{"formula": "Ga4TeS3", "sg": "Cm", "case": "sulfur-site phosphorus (P(S)) (site 1 of 3), site fraction 1/12", "xc": "vdW-DF3-opt1", "calculated widest gap near the Fermi level [eV]": 0.710, "calculated gap between filled and empty levels [eV]": 0.000}
{"formula": "Ga3Al2P3Sb2", "sg": "Cm", "xc": "DFT-r2SCAN", "calculated widest gap near the Fermi level [eV]": 0.668, "calculated gap between filled and empty levels [eV]": 0.668}
{"formula": "Cs2Al2P2O9", "sg": "P-1", "case": "aluminum-site silicon (Si(Al)), site fraction 1/4", "xc": "DFT-PBEsol", "remark": "doubtful: the cell isn't fully relaxed", "calculated widest gap near the Fermi level [eV]": 4.688, "calculated gap between filled and empty levels [eV]": 0.000}
{"formula": "BaSc2O4", "sg": "Cmcm", "xc": "DFT-HSE06", "calculated widest gap near the Fermi level [eV]": 4.174, "calculated gap between filled and empty levels [eV]": 4.174}
{"formula": "CaN6", "sg": "Fddd", "xc": "DD-PBE0", "calculated widest gap near the Fermi level [eV]": 6.248, "calculated gap between filled and empty levels [eV]": 6.248}
{"formula": "Ag2H2OFI", "sg": "P21", "case": "fluorine-site sulfur (S(F)), site fraction 1/4", "xc": "evGW0@r2SCAN", "remark": "doubtful", "calculated widest gap near the Fermi level [eV]": 1.450}
{"formula": "Sr4PSbI2", "sg": "P2/m", "case": "antimony-site tellurium (Te(Sb)), site fraction 1/4", "xc": "DFT-HSE06", "calculated widest gap near the Fermi level [eV]": 1.665, "calculated gap between filled and empty levels [eV]": 0.000}
{"formula": "CaPdO3", "sg": "P6322", "case": "neutral Pd vacancy, 30-atom cell", "xc": "DD-r2SCANH", "calculated widest gap near the Fermi level [eV]": 0.946, "calculated gap between filled and empty levels [eV]": 0.000, "net spin moment of the cell [μB]": 4, "largest spin moment on one atom [μB]": 0.533}
{"formula": "CsRbHgTe", "sg": "F-43m", "case": "neutral rubidium-site vacancy (V(Rb)), 32-atom supercell", "xc": "DFT-PBEsol", "calculated widest gap near the Fermi level [eV]": 1.018, "calculated gap between filled and empty levels [eV]": 0.079}
{"formula": "BaBAsO5", "sg": "P3121", "case": "neutral O vacancy (next to 1 As), 24-atom cell", "xc": "DFT-HSE06", "calculated widest gap near the Fermi level [eV]": 5.622, "calculated gap between filled and empty levels [eV]": 5.622}
{"formula": "TiGa2F8", "sg": "C2/m", "case": "Pb substituting for Ga, 1 in 6", "xc": "DSH", "remark": "doubtful", "calculated widest gap near the Fermi level [eV]": 3.002}
{"formula": "Cd2SnSe4", "sg": "I-4", "case": "tin-site germanium (Ge(Sn)), site fraction 1/5", "xc": "DFT-r2SCAN", "calculated widest gap near the Fermi level [eV]": 1.266, "calculated gap between filled and empty levels [eV]": 1.266}
{"formula": "minium (Pb3O4)", "case": "lead-site palladium (Pd(Pb)) (6-fold site), site fraction 1/12", "xc": "DFT-HSE06", "calculated widest gap near the Fermi level [eV]": 2.214, "calculated gap between filled and empty levels [eV]": 2.214, "measured": "Pb3O4 (P42/mbc): band gap = 2.1 eV (n-type)"}
{"formula": "MgZnSiO4", "sg": "Pmc21", "case": "magnesium-site lithium (Li(Mg)), site fraction 1/4", "xc": "DFT-PBEsol", "calculated widest gap near the Fermi level [eV]": 3.479, "calculated gap between filled and empty levels [eV]": 0.000}
{"formula": "K2AlH5", "sg": "P4/mmm", "case": "neutral hydrogen-site vacancy (V(H)) (1-fold site), 32-atom supercell", "xc": "DFT-r2SCAN", "calculated widest gap near the Fermi level [eV]": 1.992, "calculated gap between filled and empty levels [eV]": 0.737}
{"formula": "SiBiTe3", "case": "sheet", "xc": "rMS-RPBEl", "calculated widest gap near the Fermi level [eV]": 1.534, "calculated gap between filled and empty levels [eV]": 1.534}
{"formula": "Mg2C", "sg": "Fm-3m", "case": "magnesium-site rhodium (Rh(Mg)), doped with 2.5% rhodium", "xc": "r2SCAN50", "remark": "doubtful: the cell's symmetry or starting geometry may have kept it from a lower structure", "calculated widest gap near the Fermi level [eV]": 3.147, "calculated gap between filled and empty levels [eV]": 3.147, "net spin moment of the cell [μB]": 3, "largest spin moment on one atom [μB]": 1.804}
{"formula": "Y6TaNbO14", "sg": "C2/m", "case": "neutral yttrium-site vacancy (V(Y)) (site 3 of 3), 44-atom supercell", "xc": "r2SCAN+D3(BJ)", "calculated widest gap near the Fermi level [eV]": 2.421, "calculated gap between filled and empty levels [eV]": 0.710}
{"formula": "KH3Cu2Se2O10", "sg": "C2/m", "xc": "DFT-HSE06", "remark": "doubtful", "calculated widest gap near the Fermi level [eV]": 3.889}
{"formula": "SrBiBS4", "sg": "P-1", "case": "neutral strontium-site vacancy (V(Sr)), 28-atom supercell", "xc": "vdW-DF-cx", "calculated widest gap near the Fermi level [eV]": 1.606, "calculated gap between filled and empty levels [eV]": 1.606}
{"formula": "Hg2Zn3Te5", "sg": "Cm", "case": "mercury-site gold (Au(Hg)) (site 1 of 2), site fraction 1/6", "xc": "r2SCAN+rVV10", "calculated widest gap near the Fermi level [eV]": 0.648, "calculated gap between filled and empty levels [eV]": 0.000}
{"formula": "BaHfS3", "sg": "Cmmm", "xc": "DFT-r2SCAN", "calculated widest gap near the Fermi level [eV]": 1.170, "calculated gap between filled and empty levels [eV]": 1.170}
{"formula": "GaAl4As2Sb3", "sg": "R3m", "xc": "GW (G₀W₀@r2SCAN)", "calculated widest gap near the Fermi level [eV]": 1.115, "calculated gap between filled and empty levels [eV]": 1.115}
{"formula": "triclinic CaGe2O5", "case": "calcium-site lutetium (Lu(Ca)), site fraction 1/4", "xc": "DFT-HSE06", "calculated widest gap near the Fermi level [eV]": 4.102, "calculated gap between filled and empty levels [eV]": 0.000}